Computed values

[GGA-PBEsol] alpha-sodium cobalt oxide (remark: doubtful): computed E_gap = 0.82 eV
[LAK] rock-salt lead(II) selenide in Fm-3m (remark: doubtful: it includes the strain energy of another functional's geometry): structural energy difference relative to the Cmcm form = -47.44 meV per atom